Y3LaS6 (space group No. 11) | r2SCAN shifted to the HSE06 gap | static index of refraction (electronic only): 2.47 | electronic dielectric constant: 6.09 | index of refraction at 589 nm: 2.63 | long-wavelength Δn: 0.023 | birefringence at 589 nm: 0.029 | optical absorption edge at 1 μm⁻¹ (direct transitions only): 2.62 eV